{"compound": "the aqueous cleavage of the Si-O bond of Si(NH2)(OH)2-OSiH3 (a cluster model of silicon oxynitride) by H3PO4 with H3O⁺", "system": "3 further explicit waters, etchant at 1 mol/L, its parts already together, associative path", "method": "r²SCAN-D4/SMD//B3LYP-D4", "remark": "this method missed its lab check", "ΔG of the product complex vs. separated reactants (25 °C) [kJ/mol]": -1.9}
{"compound": "wurtzite ZnO", "space_group": "P63mc", "system": "Cu on Zn's site next to Si on Zn's site, charge +2, C1 symmetry, local vibrational mode: the 2nd highest of 4", "method": "DFT-r2SCAN", "remark": "its lab check passed, but had no case like this", "harmonic frequency [cm⁻¹]": 818, "harmonic LVM frequency ω with ³⁰Si instead of ²⁸Si as the defect Si atom [cm⁻¹]": 806}
{"compound": "amorphous In-Ga-Zn-O (In:Ga:Zn = 1:4:1)", "system": "In atom (neighbours O at 2.03, 2.13, 2.22, 2.26, 2.41 and 2.41 Å; nearest metal Ga at 3.00 Å), quenched, defect-free, sample ID 4", "method": "LAK ΔSCF on r²SCAN geometries", "remark": "not checked against measurements; a learned potential made the glass", "In 3d core-level binding energy shift relative to the In average in the defect-free film [eV]": 0.42}
{"compound": "reaction Ru(cymene)(chd)* + O* → Ru(cyclo[C(CH(CH3)2)CHCHC(CH2)CHCH])(chd)* + OH* on Ru(0001) precovered with 5.0 O per nm²", "system": "1.59 nm² cell, chd: 1,3-cyclohexadiene, cymene: p-cymene", "method": "RPBE//rev-vdW-DF2", "reaction barrier referenced to the separately adsorbed reactants [eV]": 2.28}
{"compound": "reaction Mo(N(CH3)2)2* + H* → Mo(N(CH3)2)* + HN(CH3)2* on Mo/Si-terminated tetragonal MoSi2(110)", "method": "optB88-vdW//rev-vdW-DF2", "remark": "the same calculation in rev-vdW-DF2 missed its lab check; the saddle is only one stage's, and another may be higher; DFT didn't follow the whole path", "reaction barrier referenced to the separately adsorbed reactants [eV]": 1.30}
{"compound": "amorphous In-Ga-Zn oxide (In:Ga:Zn = 3:1:1)", "system": "O atom (bonded to 3 In and 1 Zn; 3.11 Å from the defect) at an O vacancy (charge +2; the missing O was bonded to 2 In and 1 Ga; nearest metals Ga at 1.8 Å, In at 2.0 Å, In at 2.5 Å, In at 3.4 Å and Zn at 3.5 Å)", "method": "DFT-r2SCAN", "remark": "such values missed their lab check; a learned potential made the glass; includes a lasting rearrangement of the glass", "NQCC C_Q for ¹⁷O [MHz]": 2.01, "η (EFG)": 0.55}
{"compound": "clean (101)-oriented anatase-type TiO₂ surface", "system": "surface Ti atom (bonded to 3 O, and to N of the adsorbate; 0.9 Å above the adsorbate-free surface's top heavy atom) beside the adsorbed product of the step Hf(NMe2)3* → Hf(NMe2)2* + NMe2* (earlier: Hf(NMe2)4 dissociates at its bond to NMe2), adsorbed at an areal density of 0.86/nm²", "method": "r²SCAN ΔSCF on r²SCAN+rVV10 geometries", "remark": "its lab check passed, but had no case like this; the product may have lower forms; less sure for a transition metal in a compound", "Ti 2p3/2 BE shift from the substrate line (initial-state part only) [eV]": -1.36}
{"compound": "reaction Ti(C₆H₆)* → Ti* + C₆H₆* on Si/Ti-terminated Ti₅Si₃(0001)", "method": "rev-vdW-DF2", "remark": "this method puts whole depositions too far uphill; the program warned about an electronic state", "surface reaction energy ΔE, each adsorbate in its own cell [eV]": 0.37}
{"compound": "the reaction Si2H6* → SiH3SiH2* + H* on Si-terminated PtSi(011) (axes b < a < c) precovered with 6.3 Cl per nm²", "system": "1.58 nm² cell", "method": "harmonic transition-state theory on RPBE//rev-vdW-DF2", "log10(reaction probability per collision from the gas) at 300 °C, site blocking by the layer ignored": -17.6}
{"compound": "bare WC(0001), ending in W", "system": "etch step CF4(g) → CF3 (on 3 W) + F (on 1 W) (CF4 breaking its C-F bond), 0.88 nm² cell", "method": "r²SCAN+rVV10", "remark": "not checked against measurements", "E_ads before reaction (negative = bound) [eV]": -0.23, "energy of the product relative to the separated reactants [eV]": -1.35, "ΔE_rxn for the same dissociation from isolated reactants to the lowest-energy product located (not necessarily the bonding shown in the equation) [eV]": -1.87}
{"compound": "amorphous In-Zn oxide (In:Zn = 2:1)", "system": "O atom (bonded to 1 In and 3 Zn; 3.41 Å from the defect) at interstitial H (charge -1; as H on metal; nearest metals Zn at 1.7 Å, In at 1.9 Å, In at 2.7 Å, In at 3.1 Å and In at 3.2 Å)", "method": "HSE06 on r²SCAN geometries", "remark": "such values missed their lab check; a learned potential made the glass; usually not the lowest form at this charge", "NQCC C_Q for ¹⁷O [MHz]": 1.95}
{"compound": "Re at the coincidence interface of Cu(111) with Ti-terminated TiN(111)", "system": "one solute atom per 0.66 nm², matched at 4:3 surface cells, rotated by 30°, TiN strained by -2.4% and -2.4%", "method": "DFT-PBEsol", "remark": "not checked against measurements; an idealized interface, with no sites tried inside the TiN", "solute binding energy at the most stable site relative to a substitutional site in bulk Cu, negative if bound [eV]": -1.05}
{"compound": "clean Al(111)", "system": "ordered monolayer of the carboxylic acid C7H5F9O2 (R-COOH → RCOO* + ½ H2, R = 1H,1H,2H,2H-perfluorohexyl), molecules packed at 2.9 per nm², 1 to a cell", "method": "r²SCAN+rVV10 on rev-vdW-DF2 geometries", "remark": "not checked against measurements", "bare-surface work function Φ0 [eV]": 4.14}
{"compound": "aqueous Si–O hydrolysis (cluster: SiF₃-OSiH₃, model for: SiO₂, reagent: H2O, assisting species: HF)", "system": "extra explicit waters: 3, etchant: 1 M, mechanism: associative", "method": "r²SCAN-D4/SMD//B3LYP-D4", "remark": "this method missed its lab check; another of the molecules may react from a side branch more easily", "Gibbs free energy barrier at 25 °C (largest rise from the reactants or any preceding minimum) [kJ/mol]": 35.7, "log10 of the pseudo-first-order Eyring rate constant per bond in s⁻¹ at 25 °C and 1 mol/L etchant": 6.5}
{"compound": "Pt at the Σ13 (510)[001] symmetric tilt grain boundary in bcc Mo", "system": "one solute atom per 0.76 nm²", "method": "DFT-r2SCAN", "remark": "not checked against measurements", "free surface segregation energy E_seg (bulk Mo substitutional reference, most stable site on either fracture surface, exothermic negative) [eV]": -2.09}
{"compound": "RhO(CH₂CHCHCH₂)* on Rh(100)", "method": "rev-vdW-DF2", "shortest Rh(adsorbate)–Rh(surface) bond length [Å]": 2.52, "shortest adsorbate-to-substrate C–Rh bond distance [Å]": 2.12, "shortest adsorbate-to-substrate O–Rh bond distance [Å]": 1.98, "d_Rh–C of the adsorbed species [Å]": 2.07, "longest C-C bond length in the adsorbate [Å]": 1.47, "d_Rh–O of the adsorbed species [Å]": 1.98}
{"compound": "SiCl₂F(ads) → SiCl₂(ads) + F(ads) on C54-TiSi₂(131) (Si/Ti termination, a < b < c)", "method": "harmonic transition-state theory on RPBE//rev-vdW-DF2", "remark": "no saddle, as the path falls straight to the products; further bonds break past the saddle", "log10 kf(200 °C) in s⁻¹": 11.5, "log10 kf(300 °C) in s⁻¹": 11.8, "log10 kf(400 °C) in s⁻¹": 11.9, "log10 of the reverse reaction rate per site in s⁻¹ at unit coverages and 300 °C": 4.0}
{"compound": "Si", "system": "Pt–Li defect pair (Pt_Si–Liᵢ), total spin moment of 1 μB in the 0 charge state and 2 μB in the -1 charge state", "method": "DD-r²SCAN + one-dimensional multiphonon theory with HSE06 coupling", "remark": "the spin is unsure; such values missed their lab check badly, and real capture can be far faster", "electron capture cross-section σn at room temperature via direct multiphonon emission, defect charge q = 0 before capture [cm²]": 1.5e-16}
{"compound": "short-circuited Pt/o-Hf₀.₅Zr₀.₅O₂/Pt heterostructure (polar Pca2_1 phase, all layers (111)-oriented)", "system": "6 cation planes thick, ordered alloy, fcc Pt strained to fit the film, abrupt single-domain model, polarization counted from cubic fluorite, with 1/2 O added and 1/2 H added for each outermost cation at its top interface, polarized toward the top interface, at the interface that the polarization points toward", "method": "r²SCAN+rVV10", "remark": "not checked against measurements; an electrode reconstructed; the film reconstructed here", "areal density of Zr(film)–Pt(electrode) contacts [per nm²]": 4.4, "minimum distance between Zr in the film and Pt in the electrode [Å]": 3.52, "mean contact distance d(Zr_film–Pt_electrode) [Å]": 3.53}
{"compound": "cubic ZnS (F-43m) with In on 1.56% of the Zn sites (4.0×10²⁰ cm⁻³)", "system": "periodic array of neutral dopants, at the undoped r2SCAN lattice, no spin-orbit coupling", "method": "TASK on r²SCAN geometries", "remark": "not checked against measurements", "theoretical centroid of the majority-spin In s-derived in-gap level, measured from the valence band maximum [eV]": 2.85, "theoretical lower band edge of the majority-spin In s defect band within the gap, above EV [eV]": 2.73, "theoretical E_top of the majority-spin In s gap level − E_VBM [eV]": 2.87, "filling fraction of the majority-spin In s state in the bandgap [%]": 100, "share on In of the majority-spin In s level in the gap [%]": 37}
{"compound": "baddeleyite-type HfO₂", "system": "In–S defect pair (InHf–SO), charge 0, spin 1/2, on the O site with 3 Hf at a mean 2.08 Å, about C1 symmetry, nucleus: S with 1 In at 2.36 Å, 2 O at 2.36 to 2.62 Å and 3 Hf at 2.46 to 2.84 Å, part of the defect and with the most spin", "method": "DFT-HSE06", "remark": "this charge is never the stable one; the isotropic part lacks core polarization", "smallest-magnitude principal component of A(³³S) [MHz]": -12.4, "intermediate-magnitude principal value of the ³³S hyperfine tensor [MHz]": -13.2, "largest-magnitude principal component of A(³³S) [MHz]": 138}
{"compound": "an interstitial N2 molecule in amorphous InGaZnO4", "system": "mean over sites beside voids", "method": "DD-PBE0 + transition-state theory with r²SCAN prefactors", "remark": "a learned potential made the glass; not checked against measurements; a lower hop is often missed; one hop doesn't show how mobile it is", "log10 of the lowest-barrier hop rate per second for N₂ migration, charge 0, at 100 °C": -10.5, "log10 of the lowest-barrier hop rate per second for N₂ migration, charge 0, at 250 °C": -4.0, "log10 of the lowest-barrier hop rate per second for N₂ migration, charge 0, at 400 °C": -0.4}
{"compound": "gaseous SF3Br", "system": "name: bromotrifluorosulfur", "method": "binary-encounter-Bethe (BEB) theory on G0W0 levels//ωB97X-D3(BJ)", "remark": "this method missed its lab check", "maximum of the total ionization cross section σ_ion(E) for electron collisions [Å²]": 10.1}
{"compound": "indium zinc oxide (amorphous, 1 In per 2 Zn)", "system": "O atom (of those within 4 Å) whose 1s level changes most at an O vacancy (charge +2)", "method": "LAK ΔSCF on r²SCAN geometries", "remark": "not checked against measurements; a learned potential made the glass; without the cell's charged background, about 0.2 eV higher per unit of positive charge; some sites aren't minima in HSE06; some sites include a lasting rearrangement of the glass", "mean O 1s binding energy of the 5 sites bound to 4 Zn minus that of all O atoms in the defect-free film [eV]": 0.53}